{"compound": "ordered Bi2Se0.75S0.25", "space_group": "P3m1, No. 156", "system": "uniaxial strain ∥ [0001]: +2.4%", "method": "DFT (PBE)", "remark": "doubtful", "energy relative to the unstrained cell [meV/atom]": 2.293}
{"compound": "CdCu4S5", "space_group": "R3m, No. 160", "method": "PET-MAD-S 1.6 (machine-learned potential)", "volume [Å³/atom]": 18.6}